{"compound": "PrRu4P12", "space_group": "Im-3", "method": "r²SCAN", "mean Bader charge on praseodymium atoms [e]": 1.78, "mean Bader charge on ruthenium atoms [e]": 0.06, "mean Bader charge on phosphorus atoms [e]": -0.17}